near-interface Si vacancy at nitrided SiO<sub>2</sub> on the polar faces of 4H-SiC, 0.6 Å into the 4H-SiC from interface 1, the Si face, (0001), of 4H-SiC against nitrided SiO2, at a site bonded to 3 C + 1 N by TASK (remark: one site in one model; a metastable level in HSE06; the defect moves or rebonds away from this site; a broken-symmetry spin state; the same calculation in HSE06 missed its lab check) => Fermi level above the 4H-SiC VBM at which charge states +1 and -1 have equal formation energy 1.14 eV, Fermi level above the 4H-SiC VBM at which charge states 0 and -1 have equal formation energy 0.85 eV